| compound | space group | case | functional | result |
|---|---|---|---|---|
| tetragonal intermetallic La4YGa5 | No. 123 | - | DFT-r2SCAN | average volume per atom 26 Å^3/atom |
| rhombohedral iridium platinum antimonide (IrPt3Sb8) | No. 148 | - | MACE-MPA-0 (machine-learned potential) | heat of formation -0.4 eV atom⁻¹ |
| monoclinic In4P2AsSb | No. 8 | C replacing As (site 2 of 2), site fraction 1/6 | DFT-HSE06 | calculated E_gap (HOMO-LUMO) 0.000 eV |
| C15 YbFe2 | - | neutral H interstitial defect, 24-atom host supercell | DFT-PBEsol | maximum host-atom displacement 0.101 Å |